## L21 Zn2AgAu
PBE+D3 results
ΔHf: -0.24 eV per atom

## monoclinic CuP2SbSe6 (C2)
PBE+D3(BJ) results
ΔHf: -0.10 eV per atom

## orthorhombic SnSi2O6 (C222)
DFT-PBE results
ΔHf: -2.28 eV per atom

## tetragonal Pt3FeCo4 (I4/mmm)
PET-OMat-S (machine-learned potential) results
ΔHf: -0.09 eV per atom